Calculated properties

* IrRuO4 (No. 14): revTPSS (remark: doubtful: it includes the strain energy of another functional's geometry) ΔE_mix vs. Pa-3 RuO2 and Pa-3 IrO2 -10.92 meV per atom
* Fe2IrCo2NiGa2 (No. 115), point defect Cu_Ni, 1 in 4: r²SCAN (remark: doubtful) M_tot per cell 40.4 μB